Calculated properties

[r2SCAN on HSE06 geometries] rutile TiO2 (P42/mnm, No. 136), Tc dopant on a Ti site (TcTi), charge +1, spin 1, about C2 symmetry, nucleus: O with 2 Ti at 1.94 Å and 1 Tc at 2.04 Å, 2.04 Å from the atom with the most spin: nuclear quadrupole coupling constant of ¹⁷O = -2.42 MHz, integrated spin magnetization in the atom's Voronoi volume = 0.024 electrons
[r2SCAN on HSE06 geometries] ZnO, complex formed by a Li dopant on a Zn site and an O vacancy (LiZn–VO), charge 0, spin 1/2, about Cs symmetry, nucleus: O with 4 Zn at 1.94 to 1.99 Å, 1.94 Å from the atom with the most spin, mean of 2 alike, the lower in isotropic coupling's size of 2 such (remark: this charge is never the stable one): nuclear quadrupole coupling constant of ¹⁷O = -0.90 MHz, integrated spin magnetization in the atom's Voronoi volume = 0.023 electrons
[r2SCAN on HSE06 geometries] ordered Hf0.5Zr0.5O2 (Pc, No. 7), complex formed by a Ti dopant on a Hf site and H in an interstitial position (Ti_Hf–H_i), polar orthorhombic phase, Hf and Zr in alternate (001) planes, charge 0, spin 1/2, about C1 symmetry, nucleus: O with 1 Ti at 2.08 Å, 2 Zr at 2.12 to 2.23 Å and 1 Hf at 2.22 Å, 2.08 Å from the atom with the most spin: nuclear quadrupole coupling constant of ¹⁷O = -1.40 MHz, integrated spin magnetization in the atom's Voronoi volume = 0.005 electrons
[HSE06] α-Al2O3 (R-3c, No. 167), complex formed by a Ge dopant on an Al site and a native O interstitial (Ge_Al–O_i), charge 0, spin 1/2, about C1 symmetry, nucleus: O with 3 Al at 1.83 to 2.03 Å and 1 Ge at 1.88 Å, 3.89 Å from the atom with the most spin (remark: this charge is never the stable one; the sign means little, as η is near 1): nuclear quadrupole coupling constant of ¹⁷O = -3.64 MHz, ηQ = 0.94
[r2SCAN on HSE06 geometries] monoclinic HfO2 (P21/c, No. 14), complex formed by a Nb dopant on a Hf site and a Sn dopant on a Hf site (NbHf–SnHf), charge -2, spin 1/2, about C1 symmetry, nucleus: O with 1 Hf at 2.01 Å, 1 Nb at 2.02 Å and 1 Sn at 2.25 Å, 2.02 Å from the atom with the most spin: nuclear quadrupole coupling constant of ¹⁷O = 1.82 MHz, integrated spin magnetization in the atom's Voronoi volume = 0.040 electrons
[r2SCAN on HSE06 geometries] alpha-quartz SiO2 (P3221, No. 154), Ir dopant on a Si site (IrSi), charge -2, spin 1/2, about C1 symmetry, nucleus: O with 1 Si at 1.58 Å and 1 Ir at 1.98 Å, 1.98 Å from the atom with the most spin: nuclear quadrupole coupling constant of ¹⁷O = -4.02 MHz, integrated spin magnetization in the atom's Voronoi volume = 0.094 electrons
[r2SCAN on HSE06 geometries] α-quartz GeO2 (P3121), Y on Ge's site, charge +1, spin 1, about C1 symmetry, nucleus: O with 1 Ge at 1.70 Å and 1 Y at 2.01 Å, 3.03 Å from the atom with the most spin (remark: a lower, rearranged state exists; the ground state is unsure): nuclear quadrupole coupling constant of ¹⁷O = -4.88 MHz, integrated spin magnetization in the atom's Voronoi volume = 0.044 electrons
[r2SCAN on HSE06 geometries] MgO, complex formed by a N dopant on an O site and a Na dopant on a Mg site (NO–NaMg), charge 0, spin 1, about C2v symmetry, nucleus: O with 5 Mg at 2.02 to 2.12 Å and 1 Na at 2.22 Å, 3.08 Å from the atom with the most spin, mean of 4 alike: nuclear quadrupole coupling constant of ¹⁷O = 1.08 MHz, integrated spin magnetization in the atom's Voronoi volume = 0.029 electrons